- Fe<sub>2</sub>TiO<sub>5</sub> (ferric titanate) in #12: r2SCAN+U energy relative to competing phases 66 meV atom⁻¹
- BiInWSe<sub>5</sub> in #2: r2SCAN+rVV10 average volume per atom 25.1 Å³ per atom
- delafossite silver nickelate in #166: PBEsol+DMFT at 600 K, paramagnetic effective mass enhancement from dynamical mean-field theory 3.48, electronic specific heat coefficient γ per formula unit from dynamical mean-field theory 33.2 mJ/(mol K²), maximum root-mean-square z component of the instantaneous local moment in DMFT 1.56 μ_B, largest long-lived local moment along one axis in paramagnetic DMFT 1.12 μ_B, DMFT gap in the paramagnetic phase 0.0 eV
- Zn2Ga2O5 in C2/m: r²SCAN average volume per atom 10.2 Å³ per atom
- VCo<sub>3</sub>Pd<sub>2</sub> in #12: GGA-PBEsol bulk modulus 219 GPa
- Y<sub>2</sub>AgCuO<sub>4</sub> in #115: r²SCAN total magnetic moment per atom 0.00 μB per atom
- Sr<sub>2</sub>Cu<sub>3</sub>O<sub>5</sub> in #71: spin-polarised G0W0@HSE06 E(lowest unoccupied d) − E<sub>CBM</sub> (G₀W₀/HSE06) 0.00 eV
- NbMn<sub>2</sub>AlC<sub>2</sub> in #194, double counting: fixed, bands: pbesol, kelvin: 600: PBEsol+DMFT at 600 K with a fixed double counting, paramagnetic DMFT gap in the paramagnetic phase 0.0 eV, effective mass enhancement from dynamical mean-field theory 2.63, electronic specific heat coefficient γ per formula unit from dynamical mean-field theory 43.4 mJ/(mol K²), largest long-lived local moment along one axis in paramagnetic DMFT 1.21 μ_B, maximum root-mean-square z component of the instantaneous local moment in DMFT 2.24 μ_B
- Mg<sub>3</sub>MoN<sub>4</sub>(121) in #2: GGA-PBEsol surface energy σ 1.03 J m⁻²
- CuS2 in P2/m: HSE06 computed bandgap 0.00 eV [experiment: CuS2 (pyrite, Pa-3): band gap = 0 eV (a metal, no gap)]
- LiGaGeSiN<sub>4</sub>(102) in #82: r²SCAN surface energy σ 2.33 J m⁻²
- ordered Hg<sub>0.5</sub>Zn<sub>0.5</sub>F<sub>2</sub> in #13: r²SCAN total magnetic moment per atom 0.00 μB per atom